Calculated properties

[r²SCAN] hexagonal Hf4ZnN2S in P-6m2: bulk modulus B = 173 GPa
[r²SCAN+rVV10] tetragonal AgTeSe2 in P4/mmm: bulk modulus B = 72 GPa